According to r2SCAN+rVV10, the ligand transfer O* + COF2 → O-COF* + F*, which hands F to a top Y atom (originally bonded to 5 O) on bare bixbyite Y₂O₃(111) surface (in-plane supercell area: 1.94 nm2) (remark: the saddle covers only a later part of the step) has a r(F-Y) at the TS, bond formed of 3.17 Å, a r(C-O) at the TS, bond formed of 1.30 Å, a r(C-F) at the TS, bond broken of 2.29 Å and a lower limit of the imaginary vibrational frequency at the transition state of 85 1/cm.